Calculated properties

PET-MAD-S 1.6 (machine-learned potential) run on Ga2Al6As5Sb3 (space group Cm), neutral As interstitial, 48-atom cell, from the pure elements finished: E_form = 2.60 eV
PET-MAD-S 1.6 (machine-learned potential) run on Ga2Pd5Mg (space group I4/mmm), point defect Mg_{Ga}^{0}, 32-atom cell, from the pure elements finished: E_form = -0.05 eV
r2SCAN+SOC run on In3HfSc2 (space group P4/mmm), point defect V_{Sc}^{0}, 24-atom cell, from the pure elements (remark: doubtful: it includes the strain energy of another functional's geometry) finished: E_form = 1.25 eV
r2SCAN+D3(BJ)-ATM run on TaSr3NaO6 (space group R-3c), point defect V_{Na}^{0}, 44-atom cell, from the pure elements finished: E_form = 3.87 eV
PET-MAD-S 1.6 (machine-learned potential) run on Sn3Si4C3 (space group Cm), point defect C_{Si}^{0} (next to 4 Si), 30-atom cell, from the pure elements finished: E_form = -0.18 eV
DFT-r2SCAN run on Ga6Ta10C (space group P-31m), point defect O_{i}^{0}, 34-atom cell, from the pure elements finished: E_form = -3.20 eV
SCAN+rVV10 run on HgRbCsTe (space group F-43m), point defect Rb_{Cs}^{0}, 32-atom cell, from the pure elements finished: E_form = 0.04 eV
optB88-vdW run on ZnCd3SSe3 (space group Pm), point defect V_{Se}^{0} (site 3 of 3), 32-atom cell, from the pure elements (remark: doubtful: it includes the strain energy of another functional's geometry) finished: E_form = 1.65 eV
r2SCAN+SOC run on Sn4Ir (space group C2/m), point defect V_{Sn}^{0}, 30-atom cell, Ir-rich (remark: doubtful: it includes the strain energy of another functional's geometry) finished: E_form = 0.92 eV
DFT (LDA) run on CoHfGe (space group P4/nmm), point defect V_{Co}^{0}, 24-atom cell, from the pure elements (remark: doubtful: it includes the strain energy of another functional's geometry) finished: E_form = 1.53 eV
r2SCAN+rVV10 run on AlNiRu2Ti2 (space group P3m1), point defect V_{Al}^{0}, 36-atom cell, from the pure elements finished: E_form = 3.33 eV
r2SCAN+D3(BJ) run on Cu2Mg2Ca (space group I4/mmm), point defect Ca_{Cu}^{0}, 25-atom cell, from the pure elements finished: E_form = 1.63 eV